Computed values

DFT (PBEsol) predicts that Ni substituting for Pt (site 1 of 4) in V2Pt9Ga (P4/mmm) (5.56% Ni) has a unit cell dimension a of 3.864 Å, a c lattice constant of 11.54 Å, a mean dopant-site bond length (CN = 12) of 2.724 Å and a relative change in mean atomic volume of -1.294 %.
r2SCAN meta-GGA gives phosphorus at the sulfur position in CoTeS2 (R-3m) (x_P = 25%) a unit cell dimension a of 3.392 Å, a c lattice constant of 23.50 Å, a mean dopant-site bond length (CN = 3) of 2.212 Å and a relative change in mean atomic volume of 1.755 %.
r2SCAN meta-GGA gives Pd6AuAg (P4/mmm) a unit cell dimension a of 3.952 Å and a c lattice constant of 7.932 Å.
r2SCAN meta-GGA predicts that Sn4Ir3RhCa2 (C222) has a unit cell dimension a of 6.259 Å, a b of 6.269 Å and a c lattice constant of 10.93 Å.
r2SCAN meta-GGA predicts that Li substituting for Ga (site 1 of 2) in hexagonal Ga2S3 (P61) (1 in 12) has a unit cell dimension a of 6.517 Å, a c lattice constant of 18.01 Å, a mean dopant-site bond length (CN = 4) of 2.508 Å and a relative change in mean atomic volume of 0.145 %.
DFT (PBEsol) predicts that cerium at the tantalum position in B-Ta2O5 (1/12 substitution) has a unit cell dimension a of 12.98 Å, a b of 4.879 Å, a c lattice constant of 5.595 Å, a mean dopant-site bond length (CN = 6) of 2.222 Å and a relative change in mean atomic volume of 2.542 %.
r2SCAN meta-GGA gives Pd2PtMg (P4/mmm) a unit cell dimension a of 3.958 Å and a c lattice constant of 3.876 Å.
r2SCAN meta-GGA predicts that Nb substituting for In in Ti2InN (P63/mmc) (1 in 8) has a unit cell dimension a of 3.056 Å, a c lattice constant of 14.05 Å, a mean dopant-site bond length (CN = 12) of 3.003 Å and a relative change in mean atomic volume of -0.682 %.
r2SCAN meta-GGA predicts that Zn substituting for Ru in RuB (P-6m2) (5.56% Zn) has a unit cell dimension a of 2.865 Å, a c lattice constant of 2.840 Å, a mean dopant-site bond length (CN = 6) of 2.235 Å and a relative change in mean atomic volume of 0.375 %.
r2SCAN meta-GGA predicts that Pd substituting for Pt in Ta5VPt2 (P-4m2) (1 in 8) has a unit cell dimension a of 5.135 Å, a c lattice constant of 5.077 Å, a mean dopant-site bond length (CN = 12) of 2.863 Å and a relative change in mean atomic volume of 0.005 %.
r2SCAN meta-GGA gives thallium at the lead position (7-fold site) in ordered Cs0.5K1.5MgPb (Pm) (x_Tl = 25%) a unit cell dimension a of 7.138 Å, a b of 6.677 Å, a c lattice constant of 7.339 Å, a mean dopant-site bond length (CN = 2) of 2.874 Å and a relative change in mean atomic volume of 0.210 %.
HSE06 hybrid DFT gives ordered Mg0.25Cd0.25Zn0.5Se (Cm) a unit cell dimension a of 13.75 Å, a b of 4.142 Å, a c lattice constant of 7.220 Å, a crystal density of 4.781 g/cm^3, an average nearest-neighbor distance ⟨dNN⟩ of 2.505 Å and an angle between the a and c axes of the conventional cell of 99.83 °.
r2SCAN meta-GGA gives AgRuZrSc (P4mm) a unit cell dimension a of 3.211 Å, a c lattice constant of 7.201 Å, a crystal density of 7.717 g/cm^3, an average nearest-neighbor distance ⟨dNN⟩ of 2.827 Å and a smallest interatomic separation of 2.767 Å.
r2SCAN meta-GGA predicts that Si substituting for As in Ga4P3As (I-42m) (1 in 4) has a unit cell dimension a of 5.485 Å, a c lattice constant of 11.06 Å, a mean dopant-site bond length (CN = 4) of 2.389 Å and a relative change in mean atomic volume of -0.189 %.
r2SCAN+D3(BJ) gives arsenic at the tellurium position (site 1 of 4) in ordered In0.25Al0.75Te (P63mc) (1/24 substitution) a unit cell dimension a of 4.129 Å, a c lattice constant of 34.51 Å, a mean dopant-site bond length (CN = 3) of 2.437 Å and a relative change in mean atomic volume of -1.470 %.
r2SCAN meta-GGA gives Ti3Ge (Cmcm) a unit cell dimension a of 6.088 Å, a b of 9.203 Å, a c lattice constant of 4.562 Å, a crystal density of 5.620 g/cm^3, an average nearest-neighbor distance ⟨dNN⟩ of 2.692 Å and a smallest interatomic separation of 2.685 Å.
r2SCAN meta-GGA predicts that Ti2Mo2C3 (R-3m) has a unit cell dimension a of 3.017 Å and a c lattice constant of 29.45 Å.
r2SCAN meta-GGA gives germanium at the aluminum position (next to 4 P) in Al6P5As (C222) (x_Ge = 2.78%) a unit cell dimension a of 5.517 Å, a b of 16.55 Å, a c lattice constant of 5.499 Å, a mean dopant-site bond length (CN = 4) of 2.392 Å and a relative change in mean atomic volume of -0.024 %.
r2SCAN meta-GGA predicts that tungsten at the molybdenum position in A15 PtMo3 (Pm-3n) (1/24 substitution) has a unit cell dimension a of 4.986 Å, a mean dopant-site bond length (CN = 14) of 2.899 Å and a relative change in mean atomic volume of 0.058 %.
r2SCAN meta-GGA gives arsenic at the bismuth position in BiGaPt5 (P4/mmm) (1/4 substitution) a unit cell dimension a of 3.967 Å, a c lattice constant of 7.593 Å, a mean dopant-site bond length (CN = 8) of 2.668 Å and a relative change in mean atomic volume of -2.222 %.
DFT (PBEsol) gives silicon at the phosphorus position in Ni2BaP2O8 (R-3) (1/8 substitution) (remark: not the ground state) a unit cell dimension a of 4.768 Å, a c lattice constant of 23.38 Å, a mean dopant-site bond length (CN = 4) of 1.648 Å and a relative change in mean atomic volume of 0.565 %.
r2SCAN meta-GGA predicts that 6H-ZnS (P63mc) has a unit cell dimension a of 3.810 Å and a c lattice constant of 18.69 Å. In experiments on ZnS (P63mc), a = 3.82, c = 18.72 Å (6H).
r2SCAN meta-GGA predicts that ordered AlP0.25As0.75 (Pmn21) has a unit cell dimension a of 3.979 Å, a b of 15.93 Å and a c lattice constant of 5.623 Å.
r2SCAN meta-GGA predicts that molybdenum at the titanium position in C49 TiSi2 (x_Mo = 25%) has a unit cell dimension a of 3.510 Å, a b of 13.49 Å, a c lattice constant of 3.566 Å, a mean dopant-site bond length (CN = 10) of 2.660 Å and a relative change in mean atomic volume of -0.678 %.